Calculated properties

Q: What does RPBE give for CoBr2 in P-3m1?
A: The optical permittivity ε_opt is 4.44.

Task: estimate the r2SCAN0 result for Ag2PdO2 in Immm.
Answer: calculated E_g 1.97 eV